First-principles data

Formula  Space group  Functional  Remark  Result
Na2PdF4  P21/c  DFT-r2SCAN  -  Pd 4d PDOS per atom integrated over occupied states 8.4; centre of gravity of the occupied Pd 4d states with respect to the top of the valence band -1.69 eV; F 2p PDOS per atom integrated over occupied states 5.7; centre of gravity of the occupied F 2p states with respect to the top of the valence band -4.37 eV
ThRhGa  P-62m, no. 189  DFT-r2SCAN  -  average atomic basin volume of thorium from Bader analysis 21.9 Å3; average atomic basin volume of rhodium from Bader analysis 21.8 Å3; average atomic basin volume of gallium from Bader analysis 17.2 Å3
Cs3AgF7  P4/mbm  DFT-r2SCAN  -  total magnetic moment per atom 0.09 μB per atom
PdAgAu2Sn6  P21/c, no. 14  DFT-r2SCAN  -  principal EFG component Vzz at the Pd site 1.34 ×10²¹ V/m²; asymmetry parameter of the electric field gradient at Pd 0.64; Pd quadrupolar coupling magnitude 21.3 MHz; frequency of the uppermost Pd NQR line 5.99 MHz; principal EFG component Vzz at the Ag site 4.85 ×10²¹ V/m²; asymmetry parameter of the electric field gradient at Ag 0.41
MgPdZn6  C2/m, no. 12  DFT-r2SCAN  -  N_4d(EF) of Pd in states/(eV·Pd atom) 0.14; N_3d(EF) of Zn in states/(eV·Zn atom) 0.005
La2Rh4AgSb3  P-4m2, no. 115  DFT-r2SCAN  -  dNN(Rh–Sb) 2.53 Å; dNN(Rh–Ag) 2.67 Å; dNN(La–Rh) 3.31 Å
Ni5GeSe2  I4/mmm, no. 139  r2SCAN+rVV10  -  dNN(Ni–Se) 2.32 Å; dNN(Ni–Ge) 2.48 Å; shortest Ni–Ni bond length 2.48 Å
ordered PbTe0.8Se0.2  I4/mmm, no. 139  r2SCAN+rVV10  -  electron effective mass for density of states calculations 0.63 m_e; NC (300 K) 1.3e+19 cm⁻³; spacing of the two lowest CBs 0.37 eV; hole effective mass mh* 0.16 m_e; hole density-of-states effective mass 0.52 m_e; effective DOS Nv (T = 300 K) 9.5e+18 cm⁻³
CoInGa2  Cmcm, no. 63  DFT-r2SCAN  metallic, and in good metals electrons carry most of the heat  K/G 2.23; longitudinal speed of sound 4.47 km s⁻¹; transverse wave speed cT 2.37 km s⁻¹; average speed of sound 2.65 km s⁻¹; θ_Debye 313 K; minimal lattice thermal conductivity (k_min) 0.81 W/mK
lithium thulium oxide  Pnma, no. 62  r2SCAN shifted to the HSE06 gap  4f levels left out  absorption threshold for vertical transitions at α = 1 μm⁻¹ 6.48 eV; calculated absorption onset energy minus bandgap 0.04 eV; absorption threshold for vertical transitions at α = 10 μm⁻¹ 7.02 eV; coefficient of direct absorption for 589 nm light 0.00 per μm; maximum theoretical PV efficiency for a 0.5-micrometer-thick absorber (direct absorption only) 0.0 %
ordered Ba0.5Ca0.5Te  P63/mmc, no. 194  r2SCAN+rVV10  -  dNN(Ca–Te) 3.21 Å; dNN(Ba–Te) 3.47 Å
ThRhP  P63/mmc, no. 194  DFT-r2SCAN  -  P 3p PDOS per atom integrated over occupied states 3.6; band center ε_3p − EF of occupied P states -3.97 eV
InAlN2  Pna21  DFT-r2SCAN  -  K/G 1.94; longitudinal speed of sound 7.28 km s⁻¹; transverse wave speed cT 4.02 km s⁻¹; average speed of sound 4.48 km s⁻¹; θ_Debye 572 K; minimal lattice thermal conductivity (k_min) 1.6 W/mK
MgTiRh  P4/nmm, no. 129  DFT-r2SCAN  -  principal EFG component Vzz at the Mg site 0.46 ×10²¹ V/m²; asymmetry parameter of the electric field gradient at Mg 0.00; Mg quadrupolar coupling magnitude 2.19 MHz; frequency of the uppermost Mg NQR line 0.657 MHz; principal EFG component Vzz at the Ti site 2.06 ×10²¹ V/m²; asymmetry parameter of the electric field gradient at Ti 0.00
Sc4Pt3Zn  R-3m, no. 166  DFT-r2SCAN  -  unscreened Drude plasma frequency ħω_p 4.73 eV; minimum unscreened plasma energy over polarizations 4.28 eV; position of the lowest plasmon resonance 12.41 eV; localised surface plasmon Q factor (−ε1/ε2) for 633 nm light 0.78; percentage of solar radiation absorbed by an opaque slab 39 %; daylight transmission at 10 nm thickness 56 %
Cs2Pu2F7  Cmmm, no. 65  r2SCAN+U  -  mean Bader charge on cesium atoms 0.89 e; mean Bader charge on plutonium atoms 2.04 e; mean Bader charge on fluorine atoms -0.84 e
difluorochlorine(III) hexafluoroarsenate  C2/c, no. 15  r2SCAN+rVV10  -  cell volume per atom 13.8 Å³/atom
Sc3CoRh2  P4/mmm, no. 123  DFT-r2SCAN  -  spontaneous magnetization 0.046 T; spin polarization at EF 31 %
Sr2SnGeSe4  P2/m, no. 10  r2SCAN+rVV10  -  average atomic basin volume of strontium from Bader analysis 19.3 Å3; average atomic basin volume of tin from Bader analysis 23.6 Å3; average atomic basin volume of germanium from Bader analysis 20.0 Å3; average atomic basin volume of selenium from Bader analysis 35.1 Å3
La6In5Sb  Immm, no. 71  DFT-r2SCAN  -  unscreened Drude plasma frequency ħω_p 3.07 eV; minimum unscreened plasma energy over polarizations 2.82 eV; position of the lowest plasmon resonance 11.84 eV; localised surface plasmon Q factor (−ε1/ε2) for 633 nm light 0.22; percentage of solar radiation absorbed by an opaque slab 42 %; daylight transmission at 10 nm thickness 25 %
Am2Nb2O7  Cmc21  DFT-r2SCAN  -  dNN(Nb–O) 1.92 Å; dNN(Am–O) 2.39 Å
NbNiGa  F-43m, no. 216  DFT-r2SCAN  -  bulk modulus B0 171 GPa
Y5PdSe4  C2/m, no. 12  DFT-r2SCAN  -  ε2^inter(0.5 eV) 60; ε2^inter(0.75 eV) 41; ε2^inter(1 eV) 27; ε2^inter(1.25 eV) 16; ε2^inter(1.5 eV) 12; ε2^inter(2 eV) 6.1
Mn2FePt  I-4m2, no. 119  DFT-r2SCAN  -  unscreened Drude plasma frequency ħω_p 4.47 eV; minimum unscreened plasma energy over polarizations 4.15 eV; position of the lowest plasmon resonance 11.22 eV; percentage of solar radiation absorbed by an opaque slab 44 %; daylight transmission at 10 nm thickness 17 %; width of the photon-energy range with hyperbolic dispersion 0.00 eV
europium polonide  Fm-3m, no. 225  r2SCAN+rVV10  -  spontaneous magnetization 1.10 T; spin polarization at EF 100 %
BaSrTaN3  C2/c  DFT-r2SCAN  -  hole effective mass mh* at 11° to the [10−1] axis 0.31 m_e; hole effective mass mh* at 7° to the [101] axis 0.82 m_e; hole effective mass along b 13 m_e
Tm6Co30P19  P-6, no. 174  DFT-r2SCAN  -  N_5d(EF) of Tm in states/(eV·Tm atom) 0.25; N_3d(EF) of Co in states/(eV·Co atom) 0.44; N_3p(EF) of P in states/(eV·P atom) 0.13
NaLiNpBr6  P-31c  r2SCAN+rVV10 shifted to the HSE06 gap  -  absorption threshold for vertical transitions at α = 1 μm⁻¹ 3.11 eV; calculated absorption onset energy minus bandgap 0.08 eV; absorption threshold for vertical transitions at α = 10 μm⁻¹ 3.73 eV; coefficient of direct absorption for 589 nm light 0.00 per μm; maximum theoretical PV efficiency for a 0.5-micrometer-thick absorber (direct absorption only) 2.0 %
LaMg6Zn2  P4/mmm  DFT-r2SCAN  -  bulk modulus B0 46 GPa
RhPd14Cu  Amm2, no. 38  DFT-r2SCAN  -  cell volume per atom 14.8 Å³/atom
C16H12Cl2N4Zn  P-1, no. 2  r2SCAN+rVV10  -  mean Bader charge on zinc atoms 1.19 e; mean Bader charge on carbon atoms 0.26 e; mean Bader charge on nitrogen atoms -1.30 e; mean Bader charge on hydrogen atoms 0.10 e; mean Bader charge on chlorine atoms -0.69 e
ScPt  Cmcm, no. 63  DFT-r2SCAN  -  dNN(Sc–Pt) 2.70 Å